Computed values

1. Ti$_4$Zr$_4$BiSb$_3$ (Amm2, #38): SOGGA enthalpy of formation -0.46 eV per atom
2. lead metaantimonate (C2/m, #12): vdW-DF2 enthalpy of formation -1.46 eV per atom
3. Ga$_2$S$_2$Se (I4$_1$md, #109): DFT (LDA) enthalpy of formation -0.67 eV per atom
4. RbSrAs (P4/nmm, #129): PET-OMat-S (machine-learned potential) enthalpy of formation -0.78 eV per atom
5. MgCd5S4Se2 (Cm): SevenNet-0 (machine-learned potential) enthalpy of formation -0.75 eV per atom
6. Au$_3$AgZn$_4$ (R$\bar{3}$m, #166): r2SCAN+D3(BJ)-ATM+SOC (remark: doubtful: it includes the strain energy of another functional's geometry) enthalpy of formation -0.19 eV per atom
7. NbZr3CN3 (Pmm2): PET-OMat-S (machine-learned potential) enthalpy of formation -1.45 eV per atom
8. NbOsBi (F$\bar{4}$3m, #216): DFT (r2SCAN) enthalpy of formation 0.00 eV per atom
9. MgIn2SeS3 (P1): DFT-PBEsol enthalpy of formation -0.79 eV per atom
10. Nb$_3$MoRu$_2$ (Cmmm, #65): DFT (LDA) (remark: doubtful: it includes the strain energy of another functional's geometry) enthalpy of formation -0.20 eV per atom
11. SnMo3S5Te3 (P3m1): rVV10 enthalpy of formation -0.49 eV per atom
12. LiYTe2 (I41/amd): MACE-MPA-0+D3(BJ) (machine-learned potential) enthalpy of formation -1.29 eV per atom
13. Sc$_2$ZrGa (Pmm2, #25): hybrid DFT (HSE06) (remark: doubtful: it includes the strain energy of another functional's geometry) enthalpy of formation -0.28 eV per atom
14. AgCu$_4$Sn (F$\bar{4}$3m, #216): hybrid DFT (HSE06) enthalpy of formation 0.00 eV per atom
15. ordered Sn$_{0.5}$Si$_{0.5}$STe (P2$_1$, #4): HSE06+D3(BJ) enthalpy of formation -0.35 eV per atom
16. Tl$_4$Bi (P$\bar{3}$m1, #164): PET-OMat-S (machine-learned potential) enthalpy of formation 0.00 eV per atom